Compound, System, Theory, Mean N–Si distance over 3 neighbors of the defect N atom in a 64-site cell with one k-point [Å], Mean S–Si distance over 3 neighbors of the defect S atom in a 64-site cell with one k-point [Å]
Si, "N_{Si}–S_{Si} pair, C3v-symmetric defect, net charge +1", RPBE at r2SCAN's lattice, 1.850, 2.317